Calculated properties

[RPBE] B at the Σ3 (111)[1-10] symmetric tilt grain boundary in fcc Cu, one solute atom per 0.66 nm² (remark: the same calculation in r2SCAN missed its lab check): min E_seg vs. interstitial solute in bulk Cu (E_seg < 0: segregation favored) = 0.01 eV